First-principles data

compound; symmetry; system; method; remark; result
rhombohedral Sb2TeSe2; R-3m; -; r2SCAN with spin–orbit coupling; The undoped crystal's own electrons and holes change the coefficient by 10 μV/K or more up to 10¹⁹ per cm³ at 600 K and up to 10²⁰ at 900 K, and the second set's often at heavier doping and lower temperature too. Those values, of which some even have their sign reversed, hang on the gap, and on giving electrons and holes the same relaxation time. r2SCAN usually makes a gap too narrow. HSE06 gives these bands a gap of 0.50 eV; "undoped a-axis Seebeck coefficient at room temperature -226 μV K⁻¹; undoped a-axis Seebeck coefficient at 600 K -100 μV K⁻¹; undoped a-axis Seebeck coefficient at 900 K -61 μV K⁻¹; intrinsic c-axis thermopower at room temperature 200 μV K⁻¹; intrinsic c-axis thermopower at 600 K 166 μV K⁻¹; intrinsic c-axis thermopower at 900 K 116 μV K⁻¹"
ZnSnP2 (100) on a MgSiAs2 (001) substrate, fit 3; -; -; r2SCAN+rVV10; not checked against measurements; E_v(ZnSnP2) - E_v(MgSiAs2) 0.14 eV
YSn3 on top of GaAs (110); -; -; r2SCAN with HSE06 band edges; this method failed its lab check; Φ_Bn 0.51 eV
orthorhombic Mg5(BO3)3F; Pnma; -; r2SCAN; -; α_h 7.12
tetragonal CoRh6Ir; P4/mmm; 193Ir Mössbauer spectrum; r2SCAN; -; "quadrupole splitting (QS) at the Ir site 0.42 mm/s; principal EFG component V_zz at the Ir site 2.74 ×10²¹ V/m²; asymmetry parameter of the electric field gradient at Ir 0.00"
orthorhombic Ba2Bi2O7; Imma; H interstitial defect, in equilibrium with the phases into which the crystal would decompose; r2SCAN with HSE06 band edges; -; formation energy at the VBM for charge state 0 0.10 eV
NiCo2S4; Fd-3m; neutral Co vacancy, Co-rich; r2SCAN; ends as Ni on Co's site beside a vacancy of Ni; Δμ_tot 0.0 Bohr magnetons
rhombohedral CmIrH6; R-3m; 193Ir Mössbauer spectrum; r2SCAN; -; "quadrupole splitting (QS) at the Ir site -0.21 mm/s; principal EFG component V_zz at the Ir site -1.34 ×10²¹ V/m²; asymmetry parameter of the electric field gradient at Ir 0.01"
hexagonal IrNb3S6; P6_322; -; r2SCAN; -; "principal EFG component V_zz at the Ir site -4.94 ×10²¹ V/m²; asymmetry parameter of the electric field gradient at Ir 0.00; Ir quadrupolar coupling constant C_Q (absolute value) 97.4 MHz; highest nuclear quadrupole resonance frequency of iridium 48.7 MHz"
HfPd2Au; P4/mmm; 197Au Mössbauer spectrum; r2SCAN; -; "quadrupole splitting (QS) at the Au site 2.39 mm/s; principal EFG component V_zz at the Au site 22.6 ×10²¹ V/m²; asymmetry parameter of the electric field gradient at Au 0.00"
hexagonal Ca3IrAl3Si2; P-62m; -; r2SCAN; -; "principal EFG component V_zz at the Ir site -16.6 ×10²¹ V/m²; asymmetry parameter of the electric field gradient at Ir 0.00"
inverse spinel cupric ferrite; Imma; -; r2SCAN+U; -; E above hull 35 meV/atom